Calculated properties

We ran G0W0@ωB97X-D3(BJ)//ωB97X-D3(BJ) on gaseous YCl2(NEtMe) (name: dichloro(ethylmethylamido)yttrium) (remark: not checked against measurements) and found that its IE of occupied level 7, numbered from the top with degenerate levels merged is 12.8 eV, its IE of occupied level 8, numbered from the top with degenerate levels merged is 13.0 eV, its IE of occupied level 9, numbered from the top with degenerate levels merged is 13.8 eV, its IE of occupied level 10, numbered from the top with degenerate levels merged is 14.8 eV, its IE of occupied level 11, numbered from the top with degenerate levels merged is 15.4 eV and its IE of occupied level 12, numbered from the top with degenerate levels merged is 15.8 eV.
We ran LAK on r2SCAN geometries on an O atom (bonded to 3 In at 2.03 to 2.13 Å) in amorphous indium-gallium oxide (2:1 In:Ga) (defect-free, melt-quenched sample 8) (remark: such values missed their lab check; a learned potential made the glass) and found that its NQCC C_Q for ¹⁷O is 4.49 MHz.
We ran LDA + Kubo-Greenwood on PBEsol geometries on Hf randomly substituted for Cu in Cu (space group Fm-3m, No. 225) (N_defects/N_sites = 2.9/100, static ions, directional average) and found that its residual electrical resistivity is 26.0 μΩ·cm and its specific residual resistivity of the defects ρ0/c is 9.0 μΩ cm per % of sites.
We ran r2SCAN+rVV10//rev-vdW-DF2 on the reaction AlH(CH3)2* → Al(CH3)2* + H* on Al/Ni-terminated NiAl(110) precovered with 3.7 (Cp) per nm² (1.64 nm² cell) (remark: this method puts whole depositions too far uphill; the layer rearranges into a higher form than its reference, and a lower one may exist; an adsorbed state may be short-lived) and found that its reaction energy at infinite separation of the adsorbed species is 0.10 eV.
When an O_C center in diamond (C) (spin state with total moment 0 μB for defect charge +2 and 1 μB for defect charge +1) is calculated with HSE06, the configuration-coordinate difference ΔQ between the q = +2 and q = +1 equilibrium geometries is 1.45 amu^½ Å and the largest shift in atomic position between the relaxed +2 and +1 charge states is 0.27 Å.
We ran r2SCAN on the P_Si-V_Si associate in zinc-blende Si0.5Ge0.5 (space group F-43m, No. 216) (ordered alloy, total magnetic moment 2 μB for q = -1 and 1 μB for q = -2) (remark: the same atoms are lower as another defect; the spin is unsure; other motions may carry the capture; such barriers missed their lab check, and real ones can be far lower) and found that its Marcus barrier for hole capture in charge state -2 is 0.52 eV.
We ran G0W0@ωB97X-D3(BJ)//ωB97X-D3(BJ) on gaseous SiH3(NsBu2) (name: (di-sec-butylamino)silane (DSBAS)) and found that its IE of occupied level 1, numbered from the top with degenerate levels merged is 8.3 eV, its IE of occupied level 2, numbered from the top with degenerate levels merged is 11.1 eV, its IE of occupied level 3, numbered from the top with degenerate levels merged is 11.7 eV, its IE of occupied level 4, numbered from the top with degenerate levels merged is 12.1 eV, its IE of occupied level 5, numbered from the top with degenerate levels merged is 12.4 eV and its IE of occupied level 6, numbered from the top with degenerate levels merged is 12.6 eV.
When an O atom (bonded to 1 In and 2 Ga; 3.92 Å from the defect) at an O vacancy holding two H (charge 0; as two H on metals; the missing O was bonded to 2 In and 1 Ga; nearest metals Ga at 1.9 Å, Ga at 2.7 Å, In at 2.9 Å, Ga at 3.2 Å and In at 3.3 Å) in amorphous indium-gallium oxide (1:2 In:Ga) is calculated with r2SCAN (remark: such values missed their lab check; a learned potential made the glass; the sign means little, as η is near 1), the NQCC C_Q for ¹⁷O is 2.67 MHz and the η (EFG) is 0.92.